DFT results

* cubic AlRu (Pm-3m, no. 221), oxygen trapped by the aluminum vacancy, 2 Al and 2 Ru neighbouring O, after migration of one Ru from its own sublattice to that of Al: DFT (r2SCAN) O vibrational energy ħω (lowest of three modes, frozen host lattice) 34 meV, second-lowest of the three local vibrational mode energies of O (host atoms fixed) 41 meV, highest O vibrational frequency ħω in the rigid-lattice approximation 64 meV
* hexagonal TaN (P-6m2, no. 187), O at an interstitial site (O_{i}), most stable position, O coordination: 3 Ta + 6 N: DFT (r2SCAN) O vibrational energy ħω (lowest of three modes, frozen host lattice) 50 meV, second-lowest of the three local vibrational mode energies of O (host atoms fixed) 114 meV, highest O vibrational frequency ħω in the rigid-lattice approximation 114 meV
* TiAl3 (I4/mmm), O migration by the interstitial mechanism, at the highest saddle for diffusion in three dimensions, O next to 2 Al: DFT (r2SCAN) lower O vibrational frequency ħω normal to the jump path in a rigid host lattice 20 meV, higher vibrational energy ħω of O perpendicular to the migration path (host atoms fixed) 104 meV
* cubic Al2Pt (Fm-3m, no. 225), O at an interstitial site (O_{i}), most stable position, O coordination: 2 Al + 1 Pt: DFT (r2SCAN) O vibrational energy ħω (lowest of three modes, frozen host lattice) 13 meV, second-lowest of the three local vibrational mode energies of O (host atoms fixed) 48 meV, highest O vibrational frequency ħω in the rigid-lattice approximation 96 meV